DFT results

Crystal & Space group & Case & Functional & Remark & Result & experiment \\
\hline
ordered GaP0.5As0.5 & No. 6 & - & DFT (r2SCAN) & - & a 6.807 Å; length of lattice vector b 3.930 Å; c 9.622 Å & - \\
Pd4Ni2Ge3 & Amm2 & Li substituting for Pd (site 3 of 3), 6.25% Li & DFT (r2SCAN) & - & a 3.495 Å; length of lattice vector b 11.00 Å; c 6.505 Å; average nearest-neighbor distance at the 4-coordinate dopant site 2.538 Å; lattice volume change on a per-atom basis -0.644 % & - \\
face-centered cubic iridium & - & - & DFT (PBEsol) & - & a 3.831 Å; volumetric mass density 22.70 g/cc; mean NN distance 2.709 Å; minimum distance between any two atoms 2.709 Å & a = 3.839 Å (293 K), density 22420 kg/m³, or 22.42 g/cm³ (fcc, 290 K) \\
Ag2HgSiTe4 & No. 121 & - & DFT-LDA & - & a 6.203 Å; c 12.24 Å; volumetric mass density 6.735 g/cc; mean NN distance 2.603 Å; mean separation ⟨d⟩ between silver and its 4 closest neighbors 2.681 Å & - \\
ordered KTa0.5Nb0.5O3 & No. 123 & - & DFT (PBE) & - & a 5.686 Å; c 4.020 Å & - \\
CsCl-type ZrRu & - & - & DFT (PBEsol) & - & a 3.232 Å; volumetric mass density 9.455 g/cc; mean NN distance 2.799 Å; mean separation ⟨d⟩ between zirconium and its 8 closest neighbors 2.799 Å & a = 3.25 Å (CsCl type) \\
NbMo2 intermetallic & No. 164 & - & DFT (PBEsol) & - & a 4.474 Å; c 2.761 Å & - \\
BiSbO4 & Cmmm & - & DFT (PBE) & - & a 7.195 Å; length of lattice vector b 7.434 Å; c 3.310 Å; volumetric mass density 7.406 g/cc; mean NN distance 2.073 Å; minimum distance between any two atoms 1.973 Å & - \\
GeSi2 & No. 156 & - & DFT (r2SCAN) & - & a 3.896 Å; c 9.535 Å; volumetric mass density 3.412 g/cc; mean NN distance 2.375 Å; shortest distance between non-H atoms 2.352 Å & - \\
ordered CuGa0.5Al0.5S2 & No. 82 & - & DFT (PBE) & - & a 5.349 Å; c 10.58 Å & - \\
Li6LaYBi4 intermetallic & No. 10 & Bi-site Sb (next to 2 La, 7 Li and 1 Y), sublattice concentration 1/8 & DFT (PBE) & - & a 7.424 Å; length of lattice vector b 4.683 Å; c 8.116 Å; average nearest-neighbor distance at the 10-coordinate dopant site 3.081 Å; lattice volume change on a per-atom basis -0.797 % & - \\
AgCuGa2O4 (silver copper gallium oxide) & No. 187 & - & DFT (PBEsol) & - & a 2.981 Å; c 11.89 Å; volumetric mass density 6.803 g/cc; mean NN distance 1.949 Å; minimum distance between any two atoms 1.844 Å & - \\
VPtSe2Te2 & Pm & N substituting for Se (next to 2 Pt and 1 V), 1 in 8 & PBE+D3(BJ) & - & a 5.780 Å; length of lattice vector b 3.697 Å; c 6.055 Å; average nearest-neighbor distance at the 3-coordinate dopant site 2.083 Å; lattice volume change on a per-atom basis -1.789 % & - \\
In5P3As2 & Cm & Sn substituting for P (site 1 of 3), 16.7% Sn & DFT (PBEsol) & - & a 14.18 Å; length of lattice vector b 4.206 Å; c 10.49 Å; average nearest-neighbor distance at the 4-coordinate dopant site 2.753 Å; lattice volume change on a per-atom basis 3.115 % & - \\
MnBi2Te4 (manganese bismuth telluride) & No. 166 & Te-site Br (next to 3 Mn), sublattice concentration 1/16 & PBE+D3(BJ) & - & a 4.271 Å; c 40.35 Å; average nearest-neighbor distance at the 3-coordinate dopant site 2.912 Å; lattice volume change on a per-atom basis -0.400 % & - \\
ScRuP (scandium ruthenium phosphide) & No. 189 & - & DFT (PBEsol) & - & a 6.484 Å; c 3.593 Å & - \\
Ga5Al2As7 & Cm & - & DFT (PBEsol) & - & a 6.944 Å; length of lattice vector b 4.009 Å; c 23.01 Å & - \\
ordered Cs0.5Rb0.5Cl0.5Br0.5 & No. 123 & - & DFT (PBE) & - & a 4.969 Å; c 7.133 Å; volumetric mass density 3.146 g/cc; mean NN distance 3.514 Å; mean separation ⟨d⟩ between cesium and its 6 closest neighbors 3.531 Å; mean separation ⟨d⟩ between rubidium and its 6 closest neighbors 3.531 Å & - \\
Sn2GeSTe2 & No. 156 & - & DFT (PBEsol) & - & a 4.210 Å; c 10.48 Å; volumetric mass density 6.169 g/cc; mean NN distance 2.880 Å; minimum distance between any two atoms 2.769 Å & - \\
PtNiGeSi & No. 11 & - & DFT (PBEsol) & - & a 5.308 Å; length of lattice vector b 3.543 Å; c 5.992 Å; volumetric mass density 10.45 g/cc; mean NN distance 2.361 Å; interaxial angle β in the conventional cell 90.12 degrees & - \\
Mg2TiSiO6 & No. 146 & - & DFT (r2SCAN) & - & a 4.915 Å; c 13.55 Å & - \\
Pb3ZrTi2O9 & Pm & Ba substituting for Pb (4-fold site), 1 in 6 & DFT (PBEsol) & - & a 5.753 Å; length of lattice vector b 3.989 Å; c 8.962 Å; average nearest-neighbor distance at the 4-coordinate dopant site 2.746 Å; lattice volume change on a per-atom basis -0.248 % & - \\
HfSiC2 & No. 160 & Hf-site La, sublattice concentration 1/7 & DFT (r2SCAN) & - & a 3.321 Å; c 16.93 Å; average nearest-neighbor distance at the 4-coordinate dopant site 2.383 Å; lattice volume change on a per-atom basis 2.930 % & - \\
ordered In0.5Ga0.5Te & No. 166 & - & DFT (r2SCAN) & - & a 4.274 Å; c 21.06 Å & - \\
FePdNi2 intermetallic & No. 139 & - & DFT (PBEsol) & - & a 3.630 Å; c 7.149 Å; volumetric mass density 9.858 g/cc; mean NN distance 2.547 Å; minimum distance between any two atoms 2.547 Å & - \\
HfZr2Ti3N6 & Cm & - & DFT (r2SCAN) & - & a 13.64 Å; length of lattice vector b 3.120 Å; c 6.239 Å; interaxial angle β in the conventional cell 103.4 degrees & - \\
Ga2AlB2P5 & No. 8 & P-site Si (next to 4 Ga), sublattice concentration 1/15 & DFT (PBE) & - & a 6.253 Å; length of lattice vector b 3.612 Å; c 15.29 Å; average nearest-neighbor distance at the 4-coordinate dopant site 2.327 Å; lattice volume change on a per-atom basis 0.141 % & - \\
lutetium oxyiodide (LuOI) & No. 129 & I-site S, sublattice concentration 1/8 & PBE+D3(BJ) & - & a 3.837 Å; c 8.988 Å; average nearest-neighbor distance at the 17-coordinate dopant site 3.607 Å; lattice volume change on a per-atom basis -1.885 % & - \\
In3PSb2 & No. 156 & In-site Mg (next to 1 P and 3 Sb), sublattice concentration 1/12 & DFT (PBE) & - & a 4.490 Å; c 11.22 Å; average nearest-neighbor distance at the 4-coordinate dopant site 2.720 Å; lattice volume change on a per-atom basis -1.112 % & - \\
InGaO3 (indium gallium oxide) & No. 8 & - & DFT (PBE) & - & a 12.89 Å; length of lattice vector b 3.276 Å; c 6.138 Å; volumetric mass density 6.076 g/cc; mean NN distance 1.966 Å; interaxial angle β in the conventional cell 101.2 degrees & - \\
silver subfluoride (Ag2F) & - & Ag-site Na, with 5.56% sodium & DFT (r2SCAN) & - & a 3.008 Å; c 5.708 Å; average nearest-neighbor distance at the 3-coordinate dopant site 2.143 Å; lattice volume change on a per-atom basis 0.557 % & - \\
Ge4Se3Te & - & Ga substituting for Ge (next to 2 Se and 1 Te) in a sheet, 1 in 16 & DFT (PBEsol) & doubtful: the k-mesh, or the interpolation on it, may be too coarse & a 8.002 Å; length of lattice vector b 8.192 Å; separation of the outermost nuclei along the surface normal 2.988 Å & - \\